Simulation summary

[DFT-r2SCAN] GdIr2Ga2 in P4/nmm (remark: the magnetic order is undecided): largest atomic moment = 7.08 μB, magnetisation = 0.00 T, size of the spin polarisation at Fermi level = 0.0 %, lead of parallel spins over the best other order = -1 meV per magnetic atom
[DFT-PBE] CuNbW2S6 in Amm2: volume = 20.1 Å³/atom
[DFT-r2SCAN] B2 NdTl: shear modulus = 19 GPa, Young's modulus = 51 GPa
[r2SCAN+U+rVV10] VBr3 in C2/c: density = 4.26 g/cm³; vs experiment: VBr3 (BiI3 type, R-3): density 4.2 g/cm³ (298 K, pycnometer)